DFT results

Within PBEsol, a (010)-oriented film of strontium gold silver germanide (SrAu2AgGe) (thickness ≈ 9 Å, indexed as {100} in the underlying tetragonal cell, Pb substituted for the outermost Ge) is found to have a calculated band gap of 0.00 eV.
calcium rhodium copper antimonide (Ca2Rh3CuSb4) in P-4m2 was studied in rev-vdW-DF2, where its density of states within about 0.4 eV of the Fermi energy equals 0.556 states/eV per atom.
The (001) face of Mg3IrCu intermetallic in Cmcm (8.9 Å thick film) was studied in r2SCAN, where its surface energy equals 1.20 J m-2.
Ba4N2HBr in R-3m was studied in LDA (remark: doubtful), where its m_h* (harmonic average over directions) equals 1.401 m_e.
Within LDA, the (100) surface of Pd5Au4Ag2 in P-1 (4.8 Å film) is found to have a workfunction of 5.45 eV.
Within HSE12s, I substituting for Se (site 3 of 4) in Mo3ReS4Se4 in P3m1 (1 in 12) is found to have a density of states within about 0.4 eV of the Fermi energy of 0.384 states/eV per atom.
Substitutional Sb on the Si site (SbSi) in cobalt hafnium silicide (Co2HfSi2) in I4/mmm (1 out of 10) was studied in r2SCAN, where its ΔE_sub equals 2.49 eV.
Ge substituting for Sn in NiAs-type PtSn in P63/mmc (12.5% Ge) was studied in r2SCAN, where its density of states within about 0.4 eV of the Fermi energy equals 0.363 states/eV per atom.